Task: estimate the LDA on rescaled PBEsol geometries result for the (10-11) surface of Co (space group P63/mmc) (unreconstructed, terrace ending in a close pair of planes) (remark: not checked against measurements).
Answer: workfunction 5.25 eV
In experiments on Co (phase not stated), the work function is 5 eV (clean surface in vacuum).